crystal; space group; case; theory; remark; result
vacuum-separated Hf0.5Zr0.5O2 (011) slab containing 8 cation layers and constructed from the monoclinic structure (space group P21/c); -; Hf and Zr in alternate planes, with 3 × (O replaced by 2 F) on each face per 38 Å² cell; LDA on r2SCAN+rVV10 geometries; not checked against measurements; magnitude of the vacuum-level step across the film 0.00 eV
gas-phase formation of Si(CH3)2(OH)2 and CH4 from Si(CH3)3(OH) and H2O by protonolysis; -; -; transition-state theory with Eckart tunneling on r2SCAN-D4//ωB97X-D3(BJ); the same calculation in ωB97M-V missed its lab check on rates; "log₁₀[k_∞(100 °C)/(cm³ molec⁻¹ s⁻¹)] -36.9; log₁₀[k_∞(200 °C)/(cm³ molec⁻¹ s⁻¹)] -32.3; log₁₀[k_∞(300 °C)/(cm³ molec⁻¹ s⁻¹)] -29.2; log₁₀[k_∞(400 °C)/(cm³ molec⁻¹ s⁻¹)] -27.0"
the intermediate in the aqueous cleavage of the Ti-O bond of Ti(OH)F2-OTi(OH)3 (a cluster model of TiO2) by HCl; -; "3 further explicit waters, etchant at 1 mol/L, its parts already together, a path on which the metal first binds the new group; at this point: with the bond whole and a new group other than water on the metal"; ωB97M-V/SMD//B3LYP-D4; -; "WBI of the Ti–O bond to the leaving group 0.46; intrinsic atomic orbital (IAO) charge on the Ti center 1.48 e; charge of the departing O atom in the intrinsic atomic orbital basis -0.78 e; new-bond Ti–Cl Wiberg index 0.71"
gaseous Mo(CO)5(py)⁻; -; doublet, anion of: pentacarbonyl(pyridine)molybdenum; ωB97X-D3(BJ); -; ZPE correction 3.491 eV
parallel bilayer of GaSe-type AlSe on HfSe2 midway between AbC AbbA and AbC BccB stacking; -; sites lettered from the bottom, anions in capitals, strained to a common lattice; optB86b-vdW; not checked against measurements; electrostatic potential of the top vacuum region relative to the bottom one 80.2 mV
a shorted capacitor of wurtzite Al0.67Sc0.33N (0001) on Mo(110) and under Ti-ended TiN(111); -; 8 cation planes thick, ordered alloy with zigzag chains of the rarer cation, bcc Mo and rock-salt TiN strained to fit the film, abrupt single-domain model, polarized toward the top interface; r2SCAN+rVV10; not checked against measurements; average out-of-plane polar cation–anion displacement in the bulk 0.50 Å
Ag migration along the hcp Ru (10-11)[1-210] symmetric tilt GB; -; -; r²SCAN; this method missed its lab check; E_segr vs the solute in its ground-state site in bulk Ru (<0 = bound) -0.32 eV
wurtzite-type ZnO(0001) capacitor with N-terminated ZrN(111) electrodes at zero bias; -; 8 cation planes thick, rock-salt ZrN strained to fit the film, abrupt single-domain model; r2SCAN+rVV10; "the same calculation in HSE06 missed its lab check; carriers spilled into the film in r2SCAN+rVV10, so barriers and fields reflect a pinned band edge, not the interface"; "electron SBH at the interface on the tail side of the polarization vector 1.41 eV; electron injection barrier at the electrode to which the polarization points -0.04 eV; p-type Schottky barrier with polarisation pointing away from the interface -0.21 eV; hole barrier Φ_h at the interface with positive bound polarization charge 1.23 eV"
bare W(110); -; "surface W atom (bonded to 10 W, and to N of the adsorbate; 0.1 Å above the adsorbate-free surface's top heavy atom) beside intact adsorbed SiMe3(NEt2), coverage 0.88 per nm²"; r2SCAN ΔSCF on r2SCAN+rVV10 geometries; its lab check passed, but had no case like this; "W 4f7/2 BE (vs. E_F, one-point calibration to experiment) 31.28 eV; ΔE_B(W 4f7/2) relative to the substrate line -0.12 eV; W 4f7/2 CLS in the initial-state approximation, relative to the substrate peak 0.07 eV; ΔBE_final(W 4f7/2) vs. substrate peak -0.19 eV"
Pca2₁ ZrO2 with 6.25% In on cation sites, compensated by vacancies on 1.56% of O sites; -; (111) film at -2% biaxial strain, one quasi-random Zr30In2O63 cell, uniform polarization reversal with the polar and spacer layers swapping roles; GGA-PBEsol; not checked against measurements; "ferroelectric switching barrier 27.7 meV per formula unit; end-point energy difference of the switching path (final minus initial) at fixed dopant arrangement 15.1 meV per formula unit; ferroelectric polarization P_s along c, half of the total reversal 2P_s 52.8 μC/cm²"
amorphous 3:2:1 indium-gallium-zinc oxide; -; "In atom (bonded to 5 O; 3.86 Å from the defect) at an O vacancy holding one H (charge +1; as H on metal; the missing O was bonded to 2 In, 1 Ga and 1 Zn; nearest metals In at 2.0 Å, In at 2.1 Å, Ga at 2.7 Å, Zn at 2.9 Å and Zn at 3.0 Å)"; r²SCAN; "not checked against measurements; a learned potential made the glass; without the cell's charged background, about 0.2 eV higher per unit of positive charge; with the core hole its sign may differ"; "initial-state chemical shift of the In 1s binding energy from its mean in the defect-free film 0.32 eV; initial-state ΔBE(In 1s) vs. the same atom without the defect -0.10 eV"
amorphous oxide of Ga and Zn in the atomic ratio 5:1; -; "Ga atom (bonded to 4 O; 3.52 Å from the defect) at an O vacancy holding one H (charge +1; as H on metal; the missing O was bonded to 2 Ga and 1 Zn; nearest metals Ga at 2.0 Å, Ga at 2.0 Å, Zn at 2.6 Å, Ga at 3.1 Å and Ga at 3.3 Å)"; r²SCAN; "such values missed their lab check; a learned potential made the glass; the sign means little, as η is near 1"; "C_Q(⁷¹Ga) -9.6 MHz; quadrupolar asymmetry parameter η_Q 0.96"
the aqueous cleavage of the Si-N bond of Si(SiH3)2(NH2)-NHSiH3 (a cluster model of silicon-rich nitride) by water (helped by H3PO4); -; 3 further explicit waters, etchant at 1 mol/L, associative path; LC-ωPBE-D3(BJ)/SMD//B3LYP-D4; "this method missed its lab check; probably overstates the barrier, as another protonated group would leave first; ωB97M-V's Si-N barriers are far below those from measured etch rates"; "free energy of activation ΔG_act (25 °C, max. rise from reactants or any prior minimum) 40.5 kJ/mol; log10 of the pseudo-first-order Eyring rate constant per bond in s⁻¹ at 25 °C and 1 mol/L etchant 5.7"
c-Si; -; zinc-fluorine pair (Zn_Si–F_i), in its lowest form at each charge; r²SCAN; -; "(0/-1) level relative to the valence band maximum 0.25 eV; pressure coefficient of ε(0/-1) − E_V -1 meV/GPa; rate of change with pressure of E_C − E_T for the (0/-1) level -17 meV/GPa"
clean InAs(110); -; "reaction Si2H6(g) → SiH3* + SiH3* (dissociative adsorption; SiH3 goes to the In atom and SiH3 to the As atom) at two bonded surface atoms (bare In and bare As), 1.57 nm² cell"; RPBE//r2SCAN+rVV10; not checked against measurements; "adsorption energy before reaction (negative if bound) 0.23 eV; ΔE_rxn from the separated reactants to the product -0.07 eV"
amorphous oxide of In and Zn in the atomic ratio 2:1; -; "O atom (bonded to 3 In and 1 Zn; 3.96 Å from the defect) at two interstitial H from a split H2 (charge 0; as one H on metal and a hydroxyl; the metals nearest to either H are Zn at 1.6 Å, Zn at 2.4 Å, In at 2.5 Å, Zn at 2.6 Å and In at 2.7 Å)"; LAK on r2SCAN geometries; "such values missed their lab check; a learned potential made the glass"; nuclear quadrupole coupling constant C_Q of ¹⁷O -2.05 MHz
SiH4* → SiH3* + H* on Si-terminated tetragonal WSi2(112) with 7.2 preadsorbed Si atoms/nm²; -; 1.24 nm² cell; harmonic transition-state theory on rev-vdW-DF2; "this method missed its lab check on clean surfaces' barriers; the surface itself rearranges; an adsorbed state may be short-lived"; log10 of the site-normalized backward rate constant in s⁻¹ at unit coverages, 300 °C -0.8
amorphous In-Ga-Zn oxide (In:Ga:Zn = 10:1:1); -; O atom (bonded to 3 In at 2.09 to 2.24 Å), defect-free, quenched sample 5; r²SCAN; "such values missed their lab check; a learned potential made the glass"; "nuclear quadrupole coupling constant C_Q of ¹⁷O 3.17 MHz; quadrupolar asymmetry parameter η_Q 0.61"
amorphous SiO2 terminated with 2.1 OSiMe3 and 2.1 OH per nm²; -; "C atom (in C6H10; bonded to 2 H and 2 C; one of 2 alike) of reacted 3-hexyne (turned into C7H13 (with CH3 from the slab, on Si)), coverage 0.69 per nm²"; PBEsol ΔSCF on r2SCAN+rVV10 geometries; "its lab check passed, but had no case like this; one small patch, and a learned potential made the glass; the surface is metastable, as it has a lower form; other products may be lower"; C 1s core-level binding energy (CLBE, from the surface's pre-adsorption vacuum level, aligned to one measured peak) 289.58 eV
h-BN; P63/mmc; vacancy of B, at the measured lattice, charge 0, spin 1/2, about C2v symmetry, nucleus: B with 3 N at 1.41 to 1.45 Å, 1.41 Å from the atom with the most spin, mean of 2 alike; HSE; "may be spin-contaminated; in a test radical the isotropic part was over 25% off the all-electron value"; "smallest-magnitude principal value of the ¹¹B hyperfine tensor 1.27 MHz; ¹¹B principal hyperfine component A_2 (intermediate in magnitude) -15.1 MHz; principal ¹¹B hyperfine coupling constant with the largest absolute value -21.4 MHz; core-polarization contribution to the ¹¹B isotropic hyperfine coupling constant 0.49 MHz"
hydroxylated anatase TiO2(001) (4.7 terminal OH nm⁻²); -; reaction O-H* + Sn(NMe2)4 → O-Sn(NMe2)3* + HNMe2 (first ligand exchange), 1.28 nm² cell; RPBE//r2SCAN+rVV10; "not checked against measurements; other bonds change too"; "reaction energy with both reactants and products at infinite separation -0.68 eV; product-complex energy relative to the separated reactants (products adsorbed, not yet desorbed) 0.10 eV; product desorption energy -0.79 eV"
initially bare 4H-SiC(11-20) slab + 14.9 H nm⁻²; -; removal of one surface atom as SiH4(g), 1.07 nm² cell; r2SCAN+rVV10; "not checked against measurements; an upper bound"; lowest-energy removal cost among the sites examined, any ligands taken off the surface 7.78 eV
the reaction Pt(CH3)3Cp(g) + 23/2 O2(g) → Pt(s) + 8 CO2(g) + 7 H2O(g); -; -; r2SCAN+rVV10//rev-vdW-DF2; this method missed its lab check, putting depositions too far uphill; "ΔE_el for the reaction -48.80 eV; Δ_rG at 200 °C, p_i = 1 bar for every gas -49.68 eV; Δ_rG at 300 °C, p_i = 1 bar for every gas -49.94 eV; Δ_rG at 400 °C, p_i = 1 bar for every gas -50.20 eV"
rutile GeO2; P4_2/mnm; gallium-gallium pair (Ga_Ge–Ga_Ge), charge 0, spin 1, about Cs symmetry, nucleus: O with 3 Ge at 1.89 to 1.90 Å, 4.9 Å from the atom with the most spin, mean of 2 alike; HSE; -; atomic p spin population ρ_p (PAW sphere) 0.027 electrons